First-principles data

Crystal, Space group, Case, Functional, Remark, Result
"Ru(0001) + 1/4 ML O (hcp hollows, 2×2)", -, "band of the C-H stretch of CH bonded to two C and Pt (the higher in wavenumber of 2 such; 3 modes per cell) at the reacting site after the step Pt(MeCp)Me3 → Pt(MeCp)Me2* + Me*, 1.0 nm² cell", rev-vdW-DF2, such values missed their lab check in r2SCAN+rVV10; the product may have lower forms, intensity-weighted centroid of the harmonic frequencies 3141 cm^-1
cubic yttrium oxide, -, "silicon–hydrogen complex (Si_Y–H_i), charge +1, spin 1/2, on the Y site with 6 O at a mean 2.28 Å, about C1 symmetry, nucleus: O with 1 Si at 1.67 Å and 3 Y at 2.34 to 2.63 Å, 1.67 Å from the atom with the most spin", DD-PBE0 on HSE06 geometries, this charge is never the stable one, Fermi contact hyperfine coupling a_iso of ¹⁷O -65.6 MHz; anisotropic ¹⁷O hyperfine coupling constant b (A∥ = a + 2b) -12.4 MHz; ¹⁷O CQ -3.19 MHz; net unpaired spin inside the atomic Voronoi polyhedron 0.076 electrons
amorphous In-Ga-Zn oxide (In:Ga:Zn = 2:1:2), -, "O atom (neighbours Ga at 1.90 Å (which has 4 O), Zn at 2.02 Å (4 O), In at 2.13 Å (5 O), In at 2.32 Å (5 O); 1.67 Å from the defect) at an O vacancy (charge +2; the missing O was bonded to 2 In, 1 Ga and 1 Zn; nearest metals Ga at 1.6 Å, Zn at 2.1 Å, In at 2.6 Å, In at 2.8 Å and Zn at 3.4 Å), 1 eV broadening, energy scale calibrated to ZnO's measured peak", r2SCAN with a full core hole, such values missed their lab check; a learned potential made the glass, "leading-edge position of the O K-edge XAS at σ_abs = 0.25 Mb 532.05 eV; O K-edge XAS centroid (528–548 eV) 538.74 eV; O K-edge XANES peak energy (peak 1 of 4) 534.2 eV; O K-edge absorption peak energy (2nd of 4 peaks) 538.9 eV; O K-edge absorption peak energy (3rd of 4 peaks) 544.1 eV; E_peak (O K-edge XAS, peak 4 of 4) 546.7 eV"
2H-MoS2, P63/mmc, "Nb on Mo's site next to P on S's site, 2H polytype, at the measured lattice, charge 0, atom: Nb with 5 S at 2.44 to 2.45 Å and 1 P at 2.46 Å, part of the defect", r2SCAN meta-GGA, -, QTAIM atomic charge of Nb in the ground state 1.58 e